{"formula": "SiO2 on Si0.75Ge0.25(110) strained to Si", "case": "Si dangling bond (backed by three Si, a centre of the Pb family) near the interface, 0.7 Å into the Si0.75Ge0.25 from interface 2, total charge 0, reaction: Si-H + H′2 → Si-H′ + HH′", "xc": "RPBE", "remark": "one path at one site in one model; the same calculation in HSE06 missed its lab check", "initial-state energy E_IS referenced to the isolated neutral passivated dangling bond and H2(g) [eV]": 1.02, "TS energy vs. isolated neutral passivated site + H2(g) [eV]": 3.23, "final-state energy E_FS measured from the neutral passivated site and gas-phase H2 at infinite separation [eV]": 1.02}
{"formula": "an O dangling bond (backed by one Al) near the interface of amorphous Al2O3 on monolayer WSe2", "case": "1.1 Å into the amorphous Al2O3 from interface 2, total charge 0, reaction: O-H + H′2 → O-H′ + HH′", "xc": "HISS", "remark": "one path at one site in one model; not checked against measurements", "initial-state energy E_IS referenced to the isolated neutral passivated dangling bond and H2(g) [eV]": 0.05, "TS energy vs. isolated neutral passivated site + H2(g) [eV]": 1.89, "final-state energy E_FS measured from the neutral passivated site and gas-phase H2 at infinite separation [eV]": 0.05}
{"formula": "an O dangling bond (backed by three Hf) near the interface of amorphous HfO2 on monolayer WS2", "case": "1.8 Å into the amorphous HfO2 from interface 1, total charge 0, reaction: O-H + H′2 → O-H′ + HH′", "xc": "HISS", "remark": "one path at one site in one model; an end point may not be fully relaxed; the path dips below its start; not checked against measurements", "initial-state energy E_IS referenced to the isolated neutral passivated dangling bond and H2(g) [eV]": 0.13}
{"formula": "Ga dangling-bond centre with two As and one O neighbours near the interface of Al2O3 and cation-terminated In0.5Ga0.5As(001)", "case": "0.5 Å into the In0.5Ga0.5As from interface 1, the upper cation-terminated (001) face of In0.5Ga0.5As against Al2O3, total charge 0, reaction: Ga-H + H′2 → Ga-H′ + HH′", "xc": "HISS", "remark": "one path at one site in one model; not checked against measurements", "initial-state energy E_IS referenced to the isolated neutral passivated dangling bond and H2(g) [eV]": -0.09, "TS energy vs. isolated neutral passivated site + H2(g) [eV]": 1.32, "final-state energy E_FS measured from the neutral passivated site and gas-phase H2 at infinite separation [eV]": 0.04}